GdCoAl₃ (space group Pm3̄m) | r2SCAN meta-GGA | bulk modulus B 93 GPa
vanadium(III) oxyfluoride (VOF) (space group Pna2₁) | r²SCANh | largest local moment 1.51 μB | saturation magnetisation μ_0M_s 0.73 T | min(E_non-FM) − E_FM 11 meV per magnetic atom
ScNi4Au (space group F-43m) | r2SCAN meta-GGA | ρ_calc 10.23 g cm⁻³ | ΔE vs. competing phases -18 meV/atom | cohesive energy 4.72 eV/atom | D(E_F) 0.85 per eV per atom
ThSbAs (space group P4/nmm) | r²SCAN with spin-orbit coupling | r2SCAN+SOC band gap 0.00 eV
Co₂O(SeO₄)Cl (space group P2₁/m) | r²SCAN+U | total magnetic moment per atom 0.00 μB per atom
RbSnF₃ (space group R3m) | r2SCAN meta-GGA | ρ_calc 4.04 g cm⁻³ | ΔE vs. competing phases 84 meV/atom | cohesive energy 3.95 eV/atom
CaH(BH₄) (space group Pmn2₁) | HSE06 hybrid DFT | calculated minimum direct energy gap 4.96 eV
VFe₂Be (space group Fm3̄m) | r2SCAN meta-GGA | largest local moment 0.87 μB | saturation magnetisation μ_0M_s 0.28 T | absolute spin polarisation at the Fermi level 94 %
Ba₃Nb₂O₈ (space group C2/m) | r2SCAN meta-GGA | ΔE_f -3.08 eV/atom
GaAlS₃ (space group Cc) | r²SCANh | calculated minimum direct energy gap 3.43 eV | ρ_calc 2.93 g cm⁻³ | ΔE vs. competing phases 10 meV/atom
La₃SbSe₃ (space group R3c) | HSEsol | V/N 27.2 A^3/atom
SrLaCoO₄ (space group P1̄) | r²SCAN+U | ΔE_f -2.73 eV/atom
YRhTe (space group Pnma) | DFT (PBE) | ΔE_f -1.00 eV/atom
SiH₃I (space group Cmc2₁) | r²SCAN+D4 | calculated minimum direct energy gap 4.65 eV
KTcO(PO₄) (space group Cm) | r2SCAN meta-GGA | V/N 15.0 A^3/atom
Ca2Pt9B4 (space group P-6m2) | r2SCAN meta-GGA | ΔE_f -0.67 eV/atom